Simulation summary

hexagonal VWN2 (space group P-62m, No. 189) | SCAN+rVV10 (remark: doubtful: it includes the strain energy of another functional's geometry) | energy of mixing from WN and VN in the P-6m2 structure -101.0 meV/atom